Simulation summary

NbVO5 (space group Pnma) by the RPA on two polymorphs -> RPA correction to the energy relative to the starting structure 0.0 meV per atom, RPA energy relative to the starting structure 0.0 meV per atom, reduction in the energy above the starting structure due to the RPA correction 0.0 meV per atom
WHfZnO₆ (space group Pbcn), gap: HSE06, wavelength: 480, thickness: 500 by r2SCAN -> theoretical Kane energy at the minimum direct band gap 0.05 eV
Ag4RuO5 (space group P-1) by r2SCAN -> cell volume per atom 13.6 Å³ per atom
ScVWO7 (space group P21/c) by r2SCAN+rVV10 -> density ρ 5.18 g/cm3, decomposition energy ΔE_d (compound minus competing phases) 36 meV per atom, atomization energy per atom 6.56 eV per atom